Computed values

r2SCAN ΔSCF on r2SCAN+rVV10 geometries gives a surface O atom (bonded to H and Si, and to Al of the adsorbate; 3.3 Å below the adsorbate-free surface's top heavy atom) beside intact adsorbed AlMe2(OiPr) on α-cristobalite SiO₂(101) surface with 2.4 OSi(CH3)3 and 2.4 OH groups per nm² (surface concentration Γ = 0.61 nm⁻²) (remark: its lab check passed, but had no case like this; one of several forms of this termination) an EB(O 1s) (adsorbate-free surface E_vac = 0, calibrated to one experimental line) of 538.87 eV, a ΔEB(O 1s) relative to the substrate line of 1.61 eV, an O 1s initial-state shift vs. the substrate line of 1.44 eV and a final-state (screening) contribution to the O 1s binding energy shift from the substrate line of 0.17 eV.